Calculated properties

Calculations on a carbon-on-oxygen substitution paired with sodium at an interstitial site (C(O)–Na(i)) in low quartz (SiO2) (charge -1, atom: Na with 5 O at 2.14 to 2.61 Å and 1 Si at 2.74 Å, part of the defect) with HSE06 ΔSCF on r²SCAN geometries (remark: such values missed their lab check, which had only other elements) yield a core-level Na 1s binding-energy shift (relative to interstitial Na at charge +1) of -2.61 eV. With PBEsol ΔSCF on r²SCAN geometries, we obtain for an aluminum-on-zinc substitution paired with a sodium-on-zinc substitution (Al(Zn)–Na(Zn)) in zincite (ZnO) (charge 0, atom: Na with 4 O at 2.16 to 2.23 Å, part of the defect) (remark: such values missed their lab check, which had only other elements) a core-level Na 1s binding-energy shift (relative to Na on Zn's site at charge -1) of 0.54 eV. With HSE06 ΔSCF on r²SCAN geometries, we obtain for a substitutional boron dopant paired with sodium at an interstitial site (B(Si)–Na(i)) in Si-I (charge 0, atom: Na with 1 B at 2.36 Å and 9 Si at 2.48 to 2.77 Å, part of the defect) (remark: such values missed their lab check, which had only other elements; one k-point can split like atoms by about 0.3 eV) a core-level Na 1s binding-energy shift (relative to interstitial Na at charge +1) of -0.63 eV.